Calculated properties

Ag5CdSn2 (space group Pmm2), +2% uniaxial strain along [100] by DFT-PBEsol => d_max from Cd to its first coordination shell 3.106 Å, mean transverse strain ε_trans -0.884 %
magnesium cadmium oxide Mg2CdO3 (space group C2/m), biaxially strained by -0.75% in the (100) plane by DFT-PBEsol => d_max from Cd to its first coordination shell 2.346 Å, strain along the (100) plane normal 0.647 %
Cd3Zn5S5Se3 (space group Cm), uniaxial [010] strain of -0.8% by DFT-PBE => d_max from Cd to its first coordination shell 2.641 Å, mean transverse strain ε_trans 0.235 %
magnesium cadmium zinc oxide MgCd2Zn3O6 (space group Cm), biaxially strained by +3.6% in the (100) plane by DFT-r2SCAN => d_max from Cd to its first coordination shell 2.237 Å, strain along the (100) plane normal -4.417 %
CdZnSSe (space group Pmc21) by DFT-PBEsol => d_max from Cd to its first coordination shell 2.610 Å
Cd3ZnTe4 (space group Cm), -3% biaxial strain in the (001) plane by DFT-r2SCAN => d_max from Cd to its first coordination shell 2.843 Å, strain along the (001) plane normal 3.131 %
LiLaCdP2 (space group Pmmm), at 10 GPa by DFT-PBEsol => d_max from Cd to its first coordination shell 2.758 Å, volume strain ε_V -10.41 %
Cd3Zn5 intermetallic (space group Pmm2), at 12 GPa by DFT-PBEsol => d_max from Cd to its first coordination shell 2.829 Å, volume strain ε_V -11.13 %
CdZn3O4 (space group Pm), -1% uniaxial strain along [010] by DFT-PBEsol => d_max from Cd to its first coordination shell 2.201 Å, mean transverse strain ε_trans 0.357 %
cadmium aluminum gallium sulfide Cd2Al3GaS8 (space group C2), biaxially strained by +3% in the (010) plane by DFT-r2SCAN => d_max from Cd to its first coordination shell 2.578 Å, strain along the (010) plane normal -3.903 %
cadmium zinc chloride CdZnCl4 (space group C2/m), biaxially strained by +2.4% in the (100) plane by PBE+D3(BJ) => d_max from Cd to its first coordination shell 2.666 Å, strain along the (100) plane normal -2.006 %
Zn2Cd4SeTe5 (space group Pmm2), +2.4% biaxial strain in the (010) plane by DFT-r2SCAN => d_max from Cd to its first coordination shell 2.858 Å, strain along the (010) plane normal -1.885 %
Ag2Cd intermetallic (space group Immm), biaxially strained by +1.2% in the (001) plane by DFT-PBE => d_max from Cd to its first coordination shell 3.084 Å, strain along the (001) plane normal -1.155 %
beryllium cadmium oxide Be3CdO4 (space group Pm), biaxially strained by +3% in the (001) plane by DFT-PBEsol => d_max from Cd to its first coordination shell 2.187 Å, strain along the (001) plane normal -2.504 %
cadmium tin oxide CdSn2O5 (space group Cmcm), biaxially strained by -1.5% in the (001) plane by DFT-PBE => d_max from Cd to its first coordination shell 2.507 Å, strain along the (001) plane normal 1.396 %
Cd5ZnP2BiAs (space group Amm2) by DFT-PBEsol => d_max from Cd to its first coordination shell 2.836 Å
PbCd5S2Se4 (space group Cm), +0.75% uniaxial strain along [010] by DFT-r2SCAN => d_max from Cd to its first coordination shell 2.706 Å, mean transverse strain ε_trans -0.217 %
cadmium zinc oxide CdZnO2 (space group Pmc21), biaxially strained by +0.75% in the (010) plane by DFT-PBEsol => d_max from Cd to its first coordination shell 2.221 Å, strain along the (010) plane normal -0.965 %
cesium yttrium cadmium selenide CsYCdSe3 (space group Cmcm), biaxially strained by +1% in the (010) plane by DFT-PBE => d_max from Cd to its first coordination shell 2.705 Å, strain along the (010) plane normal -0.596 %
CdZnTe2 (space group Cm), +3% biaxial strain in the (001) plane by DFT-r2SCAN => d_max from Cd to its first coordination shell 2.846 Å, strain along the (001) plane normal -3.029 %
Cd2ZnSTe2 (space group Imm2), biaxially strained by -2% in the (001) plane by DFT (LDA) => d_max from Cd to its first coordination shell 2.727 Å, strain along the (001) plane normal 2.678 %
Cd2Hg2Cl3I5 (space group Pmm2), biaxially strained by +2% in the (001) plane by PBE+D3(BJ) => d_max from Cd to its first coordination shell 2.819 Å, strain along the (001) plane normal -3.911 %
cadmium zinc oxide CdZn5O6 (space group Cm), biaxially strained by +1.6% in the (100) plane by DFT-PBE => d_max from Cd to its first coordination shell 2.230 Å, strain along the (100) plane normal -1.727 %
lead cadmium selenide PbCd3Se4 (space group Cm), biaxially strained by -2.4% in the (100) plane by DFT (LDA) => d_max from Cd to its first coordination shell 2.808 Å, strain along the (100) plane normal 1.744 %
CdMnTe2 (space group Cm), +1.5% biaxial strain in the (001) plane by DFT-PBEsol => d_max from Cd to its first coordination shell 2.820 Å, strain along the (001) plane normal -1.421 %
cadmium tin oxide CdSnO3 (space group Pnma), uniaxial [010] strain of +2.25% by DFT-r2SCAN => d_max from Cd to its first coordination shell 2.876 Å, mean transverse strain ε_trans -0.588 %
magnesium cadmium tin selenide Mg2CdSn5Se8 (space group Pm), biaxially strained by +1.6% in the (001) plane by rev-vdW-DF2 => d_max from Cd to its first coordination shell 2.757 Å, strain along the (001) plane normal -0.880 %
magnesium cadmium zinc oxide MgCdZn2O4 (space group Pm), uniaxial [001] strain of +2% by DFT (LDA) => d_max from Cd to its first coordination shell 2.194 Å, mean transverse strain ε_trans -0.785 %
tin cadmium oxide Sn5CdO6 (space group Pmm2), biaxially strained by -0.5% in the (001) plane by PBE+D3(BJ) => d_max from Cd to its first coordination shell 2.364 Å, strain along the (001) plane normal 0.228 %
MgCdF4 (space group Cmmm), +0.5% biaxial strain in the (001) plane by DFT-PBEsol => d_max from Cd to its first coordination shell 2.243 Å, strain along the (001) plane normal -0.452 %
Mg2Cd3STe4 (space group Cm), uniaxial [010] strain of -2.4% by DFT-PBE => d_max from Cd to its first coordination shell 2.864 Å, mean transverse strain ε_trans 0.806 %
Cd3ZnTe2Se2 (space group Amm2), uniaxial [001] strain of -3.6% by DFT-r2SCAN => d_max from Cd to its first coordination shell 2.804 Å, mean transverse strain ε_trans 1.470 %